Simulation summary

wurtzite AlN (space group P6<sub>3</sub>mc), complex of substitutional lithium on the aluminum site and substitutional yttrium on the aluminum site (Li<sub>Al</sub>–Y<sub>Al</sub>), charge -1, spin 1/2, about Cs symmetry, nucleus: Al with 4 N at 1.87 to 1.90 Å, 3.09 Å from the atom with the most spin by HSE06 hybrid DFT → ²⁷Al C<sub>Q</sub> -1.70 MHz, η 0.08, spin density integrated over the atom's Voronoi cell -0.001 electrons, N<sub>p</sub>↑ − N<sub>p</sub>↓ in the atom's PAW sphere -0.001 electrons